Within hybrid DFT (HSE06), Ga4P3Sb(010) (Cm, no. 8) (7.9 Å thin film) is found to have a γ_surf of 0.65 J m-2.
NaAgCdSe2(11-20) (P3m1, no. 156) (6.5 Å thin film) was studied in DFT (r2SCAN) (remark: doubtful: it includes the strain energy of another functional's geometry), where its γ_surf equals 0.40 J m-2.
Within DFT (r2SCAN), Sr2CdSb2(100) (Cmc2_1, no. 36) (7.1 Å thin film) is found to have a γ_surf of 0.78 J m-2.
Within DFT (LDA), the (001) surface of Ni4Al (I4/m) (7.1 Å film) (remark: doubtful: it includes the strain energy of another functional's geometry) is found to have a γ_surf of 2.81 J m-2.
The (110) surface of TiGeO4 (C2/m) (3.5 Å film) was studied in rigid-ion Morse (force field), where its γ_surf equals 1.47 J m-2.
A (010) slab of bismuth sesquioxide (Bi2O3) (Pbcn, no. 60) (5.2 Å thin film) was studied in DFT (r2SCAN), where its γ_surf equals 0.27 J m-2.
Within BEEF-vdW, Ti5C4O(010) (Immm, no. 71) (8.5 Å thin film) (remark: doubtful: it includes the strain energy of another functional's geometry) is found to have a γ_surf of 1.51 J m-2.
Within DFT (LDA), the (10-11) surface of LiSnAs (R-3m) (7.2 Å film) (remark: doubtful: it includes the strain energy of another functional's geometry) is found to have a γ_surf of 0.55 J m-2.
Within SevenNet-l3i5 (machine-learned potential), Ru3PtGa4(10-10) (R-3m, no. 166) (6.1 Å thin film) is found to have a γ_surf of 1.81 J m-2.
Within SCAN+rVV10, the (010) surface of TaNbP2 (Pc) (14.1 Å film) (remark: doubtful: it includes the strain energy of another functional's geometry) is found to have a γ_surf of 2.63 J m-2.
Within DFT-PBEsol, Cr2AlB2 MAB phase(100) (5.8 Å thin film) is found to have a γ_surf of 3.65 J m-2.
Within r²SCAN+D3(BJ)-ATM, PdAsO4(110) (I4_1md, no. 109) (4.6 Å thin film) is found to have a γ_surf of 0.70 J m-2.
Within hybrid DFT (HSE06), the (110) surface of Ca4Mg (I4/m) (6.8 Å film) (remark: doubtful: it includes the strain energy of another functional's geometry) is found to have a γ_surf of 0.49 J m-2.
Hf4TaN4(001) (I4/m, no. 87) (9.1 Å thin film) was studied in hybrid DFT (HSE06) (remark: doubtful: it includes the strain energy of another functional's geometry), where its γ_surf equals 1.74 J m-2.
Y4CoAg(100) (C2/c, no. 15) (8.1 Å thin film) was studied in DFT-PBEsol (remark: doubtful: the cells may differ in a second way, such as a distortion that only some of them made, so their differences needn't come from the stated change), where its γ_surf equals 1.14 J m-2.
CrAlF6(11-20) (R-3, no. 148) (5.0 Å thin film) was studied in hybrid DFT (HSE06), where its γ_surf equals 0.91 J m-2.
Within DFT-PBEsol, Ca2BeN2(100) (I4/mmm, no. 139) (3.5 Å thin film) is found to have a γ_surf of 1.06 J m-2.
Within DFT (r2SCAN), wolframite-type scandium orthotantalate(110) (P2/c, no. 13) (3.7 Å thin film) is found to have a γ_surf of 1.23 J m-2.
Within PET-MAD-S 1.6+D3(BJ) (machine-learned potential), ThIrBi(110) (F-43m, no. 216) (12.0 Å thin film) is found to have a γ_surf of 1.32 J m-2.
Within DFT (r2SCAN), Mn3Sb2(10-11) (R-3m, no. 166) (9.0 Å thin film) (remark: doubtful) is found to have a γ_surf of 0.59 J m-2.
SrPdIn(001) (Pnma, no. 62) (12.7 Å thin film) was studied in PET-OMat-S (machine-learned potential), where its γ_surf equals 0.68 J m-2.
KFeAgF6(100) (C2, no. 5) (11.8 Å thin film) was studied in PET-OMat-S (machine-learned potential), where its γ_surf equals 0.31 J m-2.
A (100) slab of iron hemiboride (Fe2B) (I4/mcm, no. 140) (7.5 Å thin film) was studied in SevenNet-0 (machine-learned potential), where its γ_surf equals 3.10 J m-2.
Sc2GaSn3(001) (I4_1/amd, no. 141) (15.1 Å thin film) was studied in HISS (remark: doubtful: it includes the strain energy of another functional's geometry), where its γ_surf equals 0.96 J m-2.
Within DFT-PBEsol, the (110) surface of Co3Zn (P4/mmm) (7.1 Å film) is found to have a γ_surf of 2.42 J m-2.
Within HSEsol, the (10-10) surface of Co2Pd (P-62m) (15.5 Å film) (remark: doubtful: it includes the strain energy of another functional's geometry) is found to have a γ_surf of 1.50 J m-2.
Within DFT (r2SCAN), CaLaO4(010) (Cm, no. 8) (4.0 Å thin film) (remark: doubtful: it includes the strain energy of another functional's geometry) is found to have a γ_surf of 0.84 J m-2.
The (010) surface of Ag2HgSiSe3Te (Cm) (16.7 Å film) was studied in PET-OMAD-S (machine-learned potential), where its γ_surf equals 0.27 J m-2.
The (11-20) surface of Mg4Ir2GeSi (P-6m2) (8.4 Å film) was studied in r²SCAN+SOC (remark: doubtful: it includes the strain energy of another functional's geometry), where its γ_surf equals 1.36 J m-2.
Within DFT-PBEsol, NiAlS2(110) (I-42d, no. 122) (3.7 Å thin film) is found to have a γ_surf of 0.52 J m-2.
Within PET-MAD-S 1.6 (machine-learned potential), WRuGe2(110) (Fm-3m, no. 225) (8.6 Å thin film) is found to have a γ_surf of 1.24 J m-2.
Within DFT-PBEsol, Ag2Zn8Ga(001) (C2/m, no. 12) (19.0 Å thin film) is found to have a γ_surf of 1.05 J m-2.